Calculated properties

Calculations on tetragonal MgTi10H8 (I4/mmm) with PBE yield a formation energy from the elements of -0.27 eV per atom. With r²SCAN, we obtain for tetragonal Ba3Fe2O5Te (P4/mmm) a formation energy from the elements of -2.27 eV per atom.